First-principles data

Within r2SCAN ΔSCF on r2SCAN+rVV10 geometries, a surface Mg atom (bonded to 5 O, and to Cl of the adsorbate; 0.1 Å above the adsorbate-free surface's top heavy atom) beside intact adsorbed MoO2Cl2 on bare MgO(100) (coverage 0.71 per nm²) (remark: its lab check passed, but had no case like this; its calibration, in a metal, may not carry over; a bond of the surface opens) is found to have a Mg 2p3/2 core-level binding energy (CLBE, from the surface's pre-adsorption vacuum level, aligned to one measured peak) of 53.83 eV. a two-atom system of uncharged K and Ga in free space (lowest electronic state found, classical scattering by the repulsive part of the potential, by centre-of-mass energy) was studied in scalar-relativistic PBE0 (remark: not checked against measurements), where its transport cross section at 100 eV equals 3.67 Å², its transport cross section at 300 eV equals 2.08 Å², its transport cross section at 1000 eV equals 1.05 Å² and its transport cross section at 3000 eV equals 0.517 Å². Ru(PF3)5* dissociation into Ru(PF3)4* and PF3* on O-precovered Ru(0001) (7.5 O/nm²) (1.59 nm² cell) was studied in harmonic transition-state theory on optB88-vdW//rev-vdW-DF2 (remark: the same calculation in rev-vdW-DF2 missed its lab check on clean surfaces' barriers; an adsorbed state may be short-lived), where its log10 of the backward rate constant in site⁻¹ s⁻¹ at 300 °C and unit coverages equals -2.1. Ni(CH3NC(CH2)NCH3)(Me-amd) adsorbed on Si-terminated NiSi2(111) (Me-amd: N,N'-dimethylacetamidinate) was studied in rev-vdW-DF2, where its shortest Ni-Si distance (adsorbate Ni, surface Si) equals 2.32 angstrom, its d_min(Ni_ads-Ni_surf) equals 2.55 angstrom, its shortest C-Si distance (adsorbate C, surface Si) equals 2.00 angstrom, its shortest N-Si distance (adsorbate N, surface Si) equals 1.80 angstrom, its longest intra-adsorbate C-C bond length equals 1.51 angstrom and its r_max(Ni–N), adsorbate-internal bonds equals 2.06 angstrom. a free-standing (110) film of 6 cation layers cut from tetragonal (P42/nmc) ZrO2 (indexed on a 3.6 × 3.6 × 5.2 Å cell, with 1 HF taken up on each face per 26 Å² cell) was studied in HSE06 on r2SCAN+rVV10 geometries (remark: not checked against measurements), where its energy of the parent bulk crystal relative to the bulk monoclinic (P21/c) phase equals 95.3 meV per cation. 2H-phase WSe2 (P63/mmc) with 3.12% Nb-for-W substitution (dopant concentration 5.0×10²⁰ cm⁻³) (bulk layered crystal, periodic array of neutral dopants, at the undoped r2SCAN+rVV10 lattice, no spin-orbit coupling) was studied in LAK on r2SCAN+rVV10 geometries (remark: not checked against measurements; the sampled k-points may miss some valleys), where its hole Fermi energy (E_v − E_F) with the acceptors replaced by host atoms and their holes compensated by jellium equals 0.265 eV. Within LC-ωPBE-D3(BJ)/SMD//B3LYP-D4 with no outer waters, the aqueous conversion of [Sn(H3SiO4)(H2O)4]⁺ (roughly square pyramidal, singlet, ligand bound by 1 O, protonated at O ×3) to [Sn(H3SiO4)(H2O)2]⁺ (trigonal pyramidal, singlet, ligand bound by 1 O, protonated at O ×3) (balanced by liquid water; ligand, in any protonation state: silicate) (remark: not checked against measurements) is found to have a standard ΔG at 25 °C of -15.3 kJ mol⁻¹. Off-center F on Al's site in NiAl (space group Pm-3m) was studied in r²SCAN, where its relaxation volume V_rel calculated with a supercell of 216 lattice sites equals 3.5 Å^3, its minimum interatomic distance between the defect atom and Al equals 1.79 angstrom, its displacement of the F defect atom from its site center equals 1.12 angstrom and its Bader net charge of the fluorine atom forming the defect equals -0.90 e. the gas-phase dissociative electron attachment e⁻ + TiF4(OMe2) → TiF3(OMe2)⁻ (as loosely held pieces) + F was studied in B2GP-PLYP-D3(BJ)//ωB97X-D3(BJ) (remark: not checked against measurements; a ground state's spin is unsure), where its 0 K thermochemical limit for the reaction equals 5.26 eV. Within transition-state theory on rev-vdW-DF2//r2SCAN+rVV10, AlCl3 adsorbed on amorphous Si3N4 film surface with NH2 and NH site densities of 4.3 and 4.3 nm⁻², respectively (1.16 nm² cell, gas at 10 Pa) (remark: not checked against measurements; one patch of a glass that a learned potential made; the slab has a lower form) is found to have a log10 of the equilibrium fractional coverage by the intact molecule at 250 °C, ignoring reactions of 0.0. the gas-phase reaction InMe2(OiPr) + HF → InMeF(OiPr) + CH4 was studied in ωB97M-V//PBE0-D3(BJ) (remark: not checked against measurements; the barrier from the reactants' complex may be much higher), where its one-step activation enthalpy at 298 K relative to the separated reactants equals 20.6 kJ mol⁻¹, its activation Gibbs energy ΔG‡ at 298 K and 1 bar for a single step, with separated reactants as the zero of energy equals 65 kJ mol⁻¹, its activation Gibbs energy ΔG‡ at 500 K and 1 bar for a single step, with separated reactants as the zero of energy equals 95 kJ mol⁻¹ and its activation Gibbs energy ΔG‡ at 700 K and 1 bar for a single step, with separated reactants as the zero of energy equals 126 kJ mol⁻¹. orthorhombic Al2NiSc (space group Cmcm) was studied in r2SCAN + Boltzmann transport (remark: this method missed its lab check), where its electron-phonon resistivity at 373 K along [100] equals 14.8 μΩ cm, its electron-phonon resistivity at 373 K along [010] equals 27.5 μΩ cm, its phonon-limited electrical resistivity along c at 373 K equals 31.6 μΩ cm and its directionally averaged electron-phonon resistivity at 373 K equals 22.1 μΩ cm.